Crystal; System; Functional; Remark; Result
B1-phase GaN with Zr occupying 6.25% of the cation sites and 2.08% of the cation sites vacant for charge compensation; σ = 0, single SQS configuration, Ga₄₄Zr₃N₄₈; r²SCAN; the same calculation in r2SCAN+rVV10 missed its lab check; total energy relative to the wurtzite structure 772.8 meV per formula unit
amorphous InGaZnO₄; "O atom (bonded to 2 In and 2 Zn; 3.12 Å from the defect) at interstitial H (charge -1; as H on metal; nearest metals In at 1.8 Å, Zn at 2.0 Å, Ga at 2.9 Å, Ga at 3.0 Å and Ga at 3.2 Å)"; HSE06 on r²SCAN geometries; "such values missed their lab check; a learned potential made the glass; usually not the lowest form at this charge; includes a lasting rearrangement of the glass"; electric quadrupole coupling constant C_Q of the O-17 nucleus 1.37 MHz
the reaction SiF* → F* + Si* on Si-terminated C54-TiSi2(111) precovered with 8.8 Si per nm²; 1.36 nm² cell; rev-vdW-DF2; -; "d_TS(F-Si), breaking bond 2.07 Å; magnitude of the TS imaginary frequency with the slab atoms held fixed 145 cm-1; net adsorbate charge at the transition state from Bader analysis -0.57 e; zero-point energy contribution to the forward activation barrier -0.04 eV"
wz-AlN:Li,P with 12.5% Li and 12.5% P as percentages of all cation sites; σ = 0, single SQS configuration, Al₃₆Li₆P₆N₄₈; PBEsol; the same calculation in r2SCAN+rVV10 missed its lab check; thickness-mode electromechanical coupling coefficient kt² 10.2 %